Calculated properties

With PBEsol on HSE06 geometries, we obtain for the point defect Mg_In in cubic In₂O₃ (charge 0, spin 1/2, on the In site with 6 O at a mean 2.19 Å, about C2 symmetry, nucleus: In with 6 O at 2.12 to 2.24 Å, 4.45 Å from the atom with the most spin, mean of 2 alike) (remark: a lower, rearranged state exists) an e²Qq/h of ¹¹⁵In of 137 MHz and a Voronoi spin population of the atom of 0.000 electrons.